{"formula": "D022 vanadium trialuminide", "case": "+1% (001) biaxial strain", "xc": "GGA-PBEsol", "avg. Fermi velocity vF [10⁵ m/s]": 2.129, "energy relative to the unstrained structure [meV per atom]": 2.828, "average of the two in-plane principal stresses (tension taken as positive) [GPa]": 3.037}
{"formula": "β1-trinickel silicide", "xc": "AM05", "avg. Fermi velocity vF [10⁵ m/s]": 1.662}
{"formula": "cubic TiOs", "sg": "Pm-3m", "case": "constrained to the HfOs lattice", "xc": "r²SCAN", "remark": "doubtful", "avg. Fermi velocity vF [10⁵ m/s]": 5.037}
{"formula": "L10 PdAu", "sg": "P4/mmm", "xc": "DFT-LDA", "avg. Fermi velocity vF [10⁵ m/s]": 4.790, "G_VRH [GPa]": 42.39, "Young's modulus (Voigt–Reuss–Hill average) [GPa]": 119.1, "elastic stiffness constant C11 [GPa]": 254.5, "elastic stiffness constant C12 [GPa]": 160.0, "elastic stiffness constant C13 [GPa]": 203.6}
{"formula": "cubic LuIn3", "sg": "Pm-3m", "xc": "DFT-LDA", "remark": "doubtful", "avg. Fermi velocity vF [10⁵ m/s]": 7.116}
{"formula": "tetragonal TiRuAgCu", "sg": "I-4m2", "xc": "RPBE", "avg. Fermi velocity vF [10⁵ m/s]": 2.925}
{"formula": "B11 TiAg", "sg": "P4/nmm", "case": "+3% (001) biaxial strain", "xc": "revPBE", "remark": "doubtful", "avg. Fermi velocity vF [10⁵ m/s]": 3.047, "energy relative to the unstrained structure [meV per atom]": 12.21}
{"formula": "hexagonal AgCu2Al", "sg": "P-6m2", "case": "constrained to the AgCu2Sn lattice", "xc": "rev-vdW-DF2", "remark": "doubtful", "avg. Fermi velocity vF [10⁵ m/s]": 9.299}
{"formula": "hexagonal niobium(IV) carbide", "sg": "P63/mmc", "case": "constrained to the NbN lattice", "xc": "GGA-PBE", "remark": "doubtful", "avg. Fermi velocity vF [10⁵ m/s]": 4.309}
{"formula": "cubic rhenium trioxide", "sg": "Pm-3m", "case": "pressurized to 5 GPa", "xc": "rev-vdW-DF2", "avg. Fermi velocity vF [10⁵ m/s]": 8.471}
{"formula": "face-centered cubic elemental silver", "case": "pressurized to 4.5 GPa", "xc": "AM05", "avg. Fermi velocity vF [10⁵ m/s]": 14.31, "unscreened plasma energy averaged over polarisation directions [eV]": 9.363, "direction-averaged ρλ [10⁻¹⁶ Ω m²]": 8.166, "measured": "Ag (Fm-3m) at ambient pressure: plasma energy = 9 eV"}
{"formula": "trigonal AuCuAl2", "sg": "P3m1", "xc": "GGA-PBEsol", "avg. Fermi velocity vF [10⁵ m/s]": 8.564, "G_VRH [GPa]": 25.95, "Young's modulus (Voigt–Reuss–Hill average) [GPa]": 72.53, "elastic stiffness constant C11 [GPa]": 141.3, "elastic stiffness constant C12 [GPa]": 100.1, "elastic stiffness constant C13 [GPa]": 93.64}
{"formula": "trigonal NiGa2", "sg": "P-3m1", "xc": "DFT-LDA", "remark": "doubtful", "avg. Fermi velocity vF [10⁵ m/s]": 6.389}
{"formula": "cubic CaTl", "sg": "Pm-3m", "case": "constrained to the CaHg lattice", "xc": "rSCAN", "remark": "doubtful", "avg. Fermi velocity vF [10⁵ m/s]": 10.53}
{"formula": "cubic LaIn3", "sg": "Pm-3m", "xc": "GGA-PBE", "remark": "doubtful", "avg. Fermi velocity vF [10⁵ m/s]": 6.677}
{"formula": "epsilon-titanium dihydride", "sg": "I4/mmm", "xc": "r²SCAN", "remark": "doubtful", "avg. Fermi velocity vF [10⁵ m/s]": 2.695}